Calculations on Zr2Cr3Ir (Cmcm, no. 63) with r²SCAN yield a first-neighbor distance r(Cr–Cr) of 2.44 Å, a minimum Cr–Ir interatomic distance of 2.63 Å and a minimum Zr–Ir interatomic distance of 2.92 Å.

With r2SCAN+rVV10, we obtain for RbPaPo3 (P63/mmc, no. 194) a minimum Pa–Po interatomic distance of 3.10 Å and a minimum Rb–Po interatomic distance of 4.08 Å.

With r2SCAN+rVV10, we obtain for AuSe2Br6 (P-1) a minimum Se–Br interatomic distance of 2.33 Å and a minimum Au–Br interatomic distance of 2.54 Å.

Calculations on PdSbTe (P21/c) with r2SCAN+rVV10 yield a minimum Pd–Sb interatomic distance of 2.67 Å and a minimum Pd–Te interatomic distance of 2.72 Å.